Simulation summary

| Compound | Case | Theory | Remark | Result |
|---|---|---|---|---|
| α-cristobalite SiO2(101) slab with single (Q3) silanols at a coverage of 4.9 nm⁻² | C atom (in C4H9O2Sb; bonded to 3 H and C; one of 2 alike) of the adsorbed product of the step O-Sb(OEt)2* + H → O-Sb(OEt)(OCHMe)* + H2 (earlier: Sb(OEt)3 binds at O-H and loses OEt as EtOH), coverage = 0.61/nm2 | r2SCAN ΔSCF on r2SCAN+rVV10 geometries | not checked against measurements; the product may have lower forms | initial-state part of the C 1s shift (relative to C bonded to 3 H and C in gaseous Sb(OEt)3) 0.31 eV |
| 4H-SiC/SiO2 heterostructure formed on the polar faces | C atom (bonded to 4 Si at 1.79 to 1.86 Å; 2.5 Å from the defect's centre; 1.6 Å into the 4H-SiC from the interface at the Si face (0001) of 4H-SiC) at a C dangling bond (backed by three Si, a C adatom over a second-layer C) with N in place of the C (charge -1; spin moment 1 μB; 0.3 Å into the amorphous SiO2 from the interface at the Si face (0001) of 4H-SiC) in a stack | PBEsol ΔSCF on HSE06 geometries | atoms' shifts narrowly missed their lab check; one small model of the interface; its carriers may lie in a trap of the stack's own; atoms move off their sites | initial-state contribution to the C 1s core-level shift relative to the same atom without the defect 0.20 eV; ΔE_B^final(C 1s), screening term only, vs. the same atom without the defect -0.09 eV |